Computed values

rutile SnO2 (P42/mnm), vanadium dopant on a Sn site, net spin 1 μB at charge 0 and 2 μB at charge -1
functional: DD-r²SCAN
remark: such values missed their lab check
luminescence band width at 0 K for capture of a hole by the defect with charge -1: 0.60 eV

C (Fd-3m), Ge on C's site next to Mg on C's site, net spin 0 μB at charge 0 and 1 μB at charge -1
functional: DFT-HSE06
remark: it has rearranged away from the named sites; such values missed their lab check
luminescence band width at 0 K for capture of a hole by the defect with charge -1: 0.50 eV

perovskite BaTiO3 with 4 La for Ba and 4 Al for Ti in 8 formula units, one quasi-random cell, stress-free, space group Cc, pseudocubic axes a ≤ b ≤ c, single domain at 0 K and fixed strain
functional: r²SCAN+rVV10 with PBEsol's Born charges and ε∞
remark: this method missed its lab check
effective k value along c over ±1 MV/cm: 75.3
field-induced polarization at 1 MV/cm along c (stiffer field polarity): 6.42 μC/cm2
stored energy density at 1 MV/cm along c (stiffer field polarity): 3.07 J/cm³
polarization change ΔP from 0 to 1 MV/cm along the softer of the ±c directions: 6.74 μC/cm2
electrostatic energy density stored under a field of 1 MV/cm applied in the softer sense of the c axis: 3.27 J/cm³

Al3Sc (Pm-3m), L12 structure, in compression along [110], other stresses relaxed
functional: RPBE
compressive Cauchy stress at a compressive strain of 12%: 34.4 GPa
compressive Cauchy stress at a compressive strain of 14%: 44.1 GPa
compressive Cauchy stress at a compressive strain of 16%: 55.8 GPa

initially clean Mo(110) surface with F at a coverage of 4.8 × 10¹⁴ cm⁻², recoil ejection of MoF2 from the surface, kick along the outward normal to the group MoF2 as a whole with ligands that it shared with its neighbours, which has 10 Mo-Mo and 4 F-Mo bonds to the surface and whose Mo lies 1.37 Å below the highest atom, 0.84 nm² cell at 0 K
functional: r²SCAN molecular dynamics
remark: not checked against measurements
estimated outward kinetic energy of the ejected MoF2 after a recoil of 10.04 eV: 0.61 eV
estimated outward kinetic energy of the ejected MoF2 after a recoil of 15.35 eV: 6.07 eV

diamond cubic Si (Fd-3m), Pt on Si's site next to Se on Si's site, charge +1, spin 1/2, about C1 symmetry, nucleus: Si with 4 Si at 2.35 to 2.38 Å, 3.85 Å from the atom with the most spin
functional: PBEsol on HSE06 geometries
remark: sensitive to the k-mesh; rough, as it's sensitive to the k-mesh; the isotropic part lacks core polarization
²⁹Si isotropic hf coupling (A_xx + A_yy + A_zz)/3: -16.5 MHz
²⁹Si anisotropic hyperfine parameter b (with A∥ = a + 2b): -2.83 MHz

HfO2 (Pca21), Mg on Hf's site next to Sc on Hf's site, charge 0, spin 1/2, about C1 symmetry, nucleus: Mg with 7 O at 1.98 to 2.43 Å, part of the defect, 2.43 Å from the atom with the most spin
functional: DD-PBE0 on HSE06 geometries
remark: a lower, rearranged state exists; the electron may be partly the host's own
²⁵Mg quadrupolar coupling constant C_Q: 9.48 MHz
spin density integrated over the atom's Voronoi cell: -0.001 electrons

amorphous phase of In-Ga-Zn-O with 2:3:1 cation stoichiometry, In atom (bonded to 6 O; 3.62 Å from the defect) at interstitial H (charge -1; as a hydroxyl; nearest metals Zn at 2.4 Å, Ga at 2.6 Å, In at 2.7 Å, In at 2.8 Å and Ga at 3.0 Å)
functional: HSE06 on r²SCAN geometries
remark: such values missed their lab check, which had only other elements; a learned potential made the glass; it may ionize in a larger cell; metals trap two of the electrons, and in HSE06 such forms are almost never as stable as charge +1
¹¹⁵In quadrupolar coupling constant C_Q: -252 MHz

CH3CH(CH3)OH* dissociation to CH3C(CH3)OH* + H* at the (111) surface of platinum
functional: harmonic transition-state theory on RPBE//rev-vdW-DF2
remark: further bonds break past the saddle
common logarithm of the rate constant of the back reaction in s⁻¹ per site, at 300 °C and unit coverages: 9.9
common logarithm of the reaction probability per molecule striking the surface from the gas at 300 °C: -8.1

(0001) facet of hexagonal wurtzite ZnO hydroxylated to 5.6 bridging OH sites per nm², band of the Zn-O stretch of OH bonded to Mo and Zn (one mode per cell) at the reacting site after the step O-H* + MoO2Cl2 → O-MoO2Cl* + HCl, 1.1 nm² cell
functional: rev-vdW-DF2
remark: the slab has an unscreened polarization field; the product may have lower forms
mean internuclear distance r of the bonds taking part in the stretch: 2.093 Å

In-Zn-O in the amorphous phase (In:Zn at. ratio 5:1), In atom (bonded to 5 O; to 6 O without the defect; 2.29 Å from the defect) at an O vacancy (charge +2; the missing O was bonded to 3 In; nearest metals In at 2.3 Å, In at 2.4 Å, In at 2.4 Å, In at 3.2 Å and In at 3.5 Å)
functional: DFT-r2SCAN
remark: such values missed their lab check, which had only other elements; a learned potential made the glass
¹¹⁵In quadrupolar coupling constant C_Q: 306 MHz
asymmetry parameter of the nuclear quadrupole interaction: 0.42

cubic AlGa3P4 (P-43m), Re dopant on a Ga site (Re_Ga), an ordered alloy, with the pure elements as reservoirs
functional: r²SCAN with HSE06 band edges
remark: not checked against measurements
ΔH_f (E_F = E_VBM + E_g/2): 2.69 eV
defect charge state q (E_F at midgap): 0.00 e

gas-phase ligand exchange SiH2(CH3)[N(CH3)2] + BH3 ⟶ SiH3N(CH3)2 + BH2CH3
functional: transition-state theory with Eckart tunneling on ωB97M-V//ωB97X-D3(BJ)
remark: not checked against measurements
log10 k at 100 °C (high-pressure limit, k in cm³ molecule⁻¹ s⁻¹): -18.5
log10 k at 200 °C (high-pressure limit, k in cm³ molecule⁻¹ s⁻¹): -17.6
log10 k at 300 °C (high-pressure limit, k in cm³ molecule⁻¹ s⁻¹): -17.0
log10 k at 400 °C (high-pressure limit, k in cm³ molecule⁻¹ s⁻¹): -16.6

α-cristobalite SiO2(101) with a single-silanol density of 4.9 nm⁻², reaction O-AlBr2* + H2O → O-AlBr(OH)* + HBr (co-reactant's ligand exchange; following O-H* + AlBr3 → O-AlBr2* + HBr; the grafted Al is bonded to one O and one OH of the surface), 1.63 nm² cell
functional: rev-vdW-DF2//r²SCAN+rVV10
remark: not checked against measurements; includes a rearrangement of the surface
ΔE_ads of the pre-reaction complex (negative when bound): -0.99 eV

[Pd(C2O4)(OH)(H2O)]⁻ dissolved in water, square planar, singlet, ligand bound by 2 carboxyl O; ligand, in any protonation state: oxalate
functional: ωB97M-V/SMD//B3LYP-D4 with 12 explicit outer waters
total IAO charge of the explicit outer hydration shell: -0.19 e

initially bare TiN(100), then modified (added Cl: 1.4 per nm²), recoil ejection of TiCl from the surface, kick along the outward normal to the group TiCl as a whole, which has 5 Ti-N bonds to the surface and whose Ti lies 2.35 Å below the highest atom, 0.71 nm² cell at 0 K
functional: r²SCAN molecular dynamics
remark: not checked against measurements
estimated outward kinetic energy of the ejected TiCl after a recoil of 8.739 eV: 0.16 eV
estimated outward kinetic energy of the ejected TiCl after a recoil of 9.398 eV: 0.79 eV
estimated outward kinetic energy of the ejected TiCl after a recoil of 11.87 eV: 3.03 eV

interstitial O in the HfSiO4/Si(001) interface region, 0.7 Å into the Si from interface 2, the lower (001) face of Si against HfSiO4, bonded to 2 Si at charge 0
functional: DFT-HSE06
remark: one site in one model
net magnetic moment (spin only) in charge state 0: 0.00 μB
shortest bond length of the O atom, to Si, charge state 0: 1.602 Å
intrinsic atomic orbital charge, O atom, q = 0: -0.91 e

Ga-Zn-O in the amorphous phase (Ga:Zn at. ratio 1:1), Zn atom (bonded to 4 O; 3.33 Å from the defect) at an O vacancy (charge +2; the missing O was bonded to 1 Ga and 2 Zn; nearest metals Zn at 1.9 Å, Ga at 2.4 Å, Zn at 2.4 Å, Ga at 2.7 Å and Zn at 2.8 Å)
functional: LAK on r²SCAN geometries
remark: such values missed their lab check; a learned potential made the glass
electric quadrupole interaction constant C_Q(⁶⁷Zn): 18.1 MHz

conversion of adsorbed 1,3-cyclohexadiene into cyclo[CH2CHCHCHCHCH]* and H* on Ru(0001) precovered with 2.9 PF3/nm², 1.02 nm² cell, chd: 1,3-cyclohexadiene
functional: r²SCAN+rVV10//rev-vdW-DF2
remark: the same calculation in rev-vdW-DF2 missed its lab check on clean surfaces' barriers
E_TS − E_IS, with the adsorbed reactant as initial state: 0.06 eV
transition-state destabilization relative to the clean surface, both energies referenced to the gas (positive = less stable): 0.11 eV

ZrSiO4 (I41/amd), Ta on Zr's site, with the pure elements as reservoirs
functional: DFT-HSE06
remark: a hybrid suits this metal reservoir poorly; not checked against measurements
ΔH_f (E_F = E_VBM + E_g/2): 2.23 eV
defect charge state q (E_F at midgap): 1 e
charge-state +1 formation energy (E_F at the VB maximum): -1.00 eV
charge-state 0 formation energy (E_F at the VB maximum): 3.73 eV
charge-state -1 formation energy (E_F at the VB maximum): 10.03 eV

amorphous HfO2 on amorphous InGa3Zn2O8, In atom (bonded to 3 O at 2.08 to 2.16 Å and 1 N at 2.16 Å; bonded to the added N; 6.0 Å into the amorphous InGa3Zn2O8 from the other interface) at an O vacancy with added N (charge -1; 6.2 Å into the amorphous InGa3Zn2O8 from the interface) in a stack
functional: r²SCAN ΔSCF on HSE06 geometries
remark: atoms' shifts narrowly missed their lab check; one small model of the interface; includes a wider rearrangement of the stack
In 3d core-level shift with respect to the mean binding energy in the interior of a-InGa3Zn2O8 without the defect: -0.07 eV

cleavage of the Si–Si bond in the Si cluster model Si(SiH3)(OH)2-SiH3 by aqueous HF2⁻, 1 further explicit water, etchant at 1 mol/L, associative path
functional: ωB97M-V/SMD//B3LYP-D4
remark: this method missed its lab check; the vibrations don't confirm a saddle; with so few waters the separated reactants lie too high, so the etchant seems too reactive
free energy of the Si–F bond-forming transition state TS1 relative to the isolated reactants at 25 °C: 40.3 kJ/mol

Al on Ge's site in free-standing monolayer GeS (puckered)
functional: rev-vdW-DF2
remark: not checked against measurements
formation energy when neutral (from fcc Al and diamond-structure Ge): -0.56 eV

adsorbed Si(CH3)(CHCH2) on θ-CuAl2(101) with mixed Al/Cu termination
functional: RPBE//rev-vdW-DF2
remark: the same calculation in rev-vdW-DF2 missed its lab check; the surface itself rearranges
formation energy relative to CH4(g), SiH4(g) and H2(g): 3.46 eV

am-InGaZnO4 with a surface OH concentration of 6.9 per nm², Ti atom (in C6H14O2Ti; bonded to 2 O, and to 2 O of the surface) of the adsorbed product of the step O-H* + O-Ti(OiPr)3* → (O)2Ti(OiPr)2* + iPrOH (earlier: Ti(OiPr)4 binds at O-H and loses OiPr as iPrOH), coverage 0.86 per nm²
functional: PBEsol ΔSCF on r²SCAN+rVV10 geometries
remark: not checked against measurements; one small patch, and a learned potential made the glass; the surface is metastable, as it has a lower form; the product may have lower forms; less sure for a transition metal in a compound
core-level Ti 2p3/2 binding-energy shift (relative to Ti bonded to 4 O in gaseous Ti(OiPr)4): -0.59 eV

cubic WN (Pm-3m), bound C–vacancy pair, with the vacancy on the W site,, C next to 5 W
functional: DFT-r2SCAN
C vibrational energy ħω (lowest of three modes, frozen host lattice): 69 meV
energy quantum of the second-highest of the three localised carbon vibrations with the host held fixed: 92 meV
highest of the three localised-mode energies of carbon (frozen host): 92 meV

amorphous In-Ga-Zn oxide (In:Ga:Zn = 2:1:1), In atom (with a share of the trapped electrons; neighbours O at 2.06, 2.16 and 2.19 Å; nearest metal Ga at 2.66 Å; 1.88 Å from the defect) at an O vacancy holding one H (charge -1; as H on metal; the missing O was bonded to 1 In, 1 Ga and 1 Zn; nearest metals Ga at 1.5 Å, In at 1.9 Å, Zn at 2.4 Å, Ga at 3.4 Å and Ga at 3.6 Å)
functional: HSE06 on r²SCAN geometries
remark: such values missed their lab check, which had only other elements; a learned potential made the glass; it may ionize in a larger cell; metals trap two of the electrons, and in HSE06 such forms are almost never as stable as charge +1
¹¹⁵In quadrupolar coupling constant C_Q: -285 MHz
asymmetry parameter of the nuclear quadrupole interaction: 0.34

In-Ga-O in the amorphous phase (In:Ga at. ratio 1:1), O atom (bonded to 2 In and 1 Ga at 1.81 to 2.17 Å), defect-free, quenched sample 5
functional: r²SCAN with semicore states
remark: such values missed their lab check; a learned potential made the glass
¹⁷O quadrupolar coupling constant C_Q: 5.04 MHz

A-type La2O3, N dopant on an O site complexed with a Si dopant on a La site (N_O–Si_La), charge 0, at a 4-fold site of O, C1 but nearly Cs symmetry
functional: HSE06 at r²SCAN's lattice
⟨d(Si–O)⟩ over 3 O neighbors of the defect Si: 1.682 Å
N–Si bond length at the defect: 1.707 Å

bixbyite In2O3 (Ia-3), Mg on In's site next to a vacancy of In, on the In site with 6 O neighbours at a mean 2.18 Å and the In site with 6 O neighbours at a mean 2.19 Å, net spin 4 μB at charge +2 and 3 μB at charge +1
functional: HISS + one-dimensional multiphonon theory with HSE06 coupling
remark: the same atoms are lower as another defect; from an extrapolated curve; other routes probably dominate; such values missed their lab check badly, and real capture can be far faster
electron capture cross-section σ_n at room temperature via direct multiphonon emission, defect charge q = +2 before capture: 1.1e-18 cm²

F⁻-mediated splitting of Si(OSiH3)F2-OSiH3 (SiO2 model cluster) at its Si–O bond under aqueous conditions, no further explicit waters, etchant at 1 mol/L, associative path
functional: PBE0-D3(BJ)/SMD//B3LYP-D4
remark: this method missed its lab check; with so few waters the separated reactants lie too high, so the etchant seems too reactive
reactant-complex free energy at 25 °C, referenced to the free reactants: 16.0 kJ/mol
free energy of the Si–F bond-forming transition state TS1 relative to the isolated reactants at 25 °C: 27.9 kJ/mol
G(adduct intermediate) − G(separated reactants) at 25 °C: -84.7 kJ/mol
Gibbs free energy of the product complex relative to the separated reactants at 25 °C: 32.0 kJ/mol

CF2C(O)O adsorbed on Ir(100)
functional: rev-vdW-DF2
shortest O–Ir bond length between adsorbate and surface: 2.11 Å
shortest C–Ir bond length between adsorbate and surface: 2.09 Å
largest O-C bond length inside the adsorbate: 1.32 Å
internal C-C bond length of the adsorbate: 1.51 Å
carbon–fluorine bond length in the adsorbate: 1.36 Å